With r2SCAN, we obtain for Ag₂FeO₆Te (space group #1) an average volume per atom of 13 A^3/atom.
With PBE, we obtain for Ni₃PtS₄ (space group #84) an average volume per atom of 15 A^3/atom.
With r2SCAN, we obtain for BaGaSn2 (space group I4/mmm) a formation enthalpy of -0.4 eV/atom.
Calculations on Cu₉Sn₄Sr (space group #140) with r2SCAN yield an average volume per atom of 16 A^3/atom.